When the point defect Hg<sub>Al</sub> in GaAlNAs (R3m) (1 in 7) is calculated with WC, the D(E) averaged from about 0.4 eV below to about 0.4 eV above E<sub>F</sub> is 0.130 states/eV per atom.